rhombohedral N2NaRe (space group R3m, no. 160), temperature: 300 / r²SCAN / cutoff MFP giving half of the total lattice thermal conductivity at 300 K by the BTE with the r2SCAN meta-GGA: 110.2 nm
trigonal AlP2RbZn (space group P3m1, no. 156), temperature: 300 / r²SCAN / cutoff MFP giving half of the total lattice thermal conductivity at 300 K by the BTE with the r2SCAN meta-GGA: 17.7 nm
orthorhombic LaN5Si3 (space group P2_12_12_1, no. 19) / r²SCAN / cutoff MFP giving half of the total lattice thermal conductivity at 300 K by the BTE with the r2SCAN meta-GGA: 152.9 nm / isotopically pure average lattice thermal conductivity at 300 K (r2SCAN, BTE): 7.87 W m⁻¹ K⁻¹ / relative weight of four-phonon processes in the scattering of heat-conducting phonons at 300 K (r2SCAN Boltzmann transport): 4 %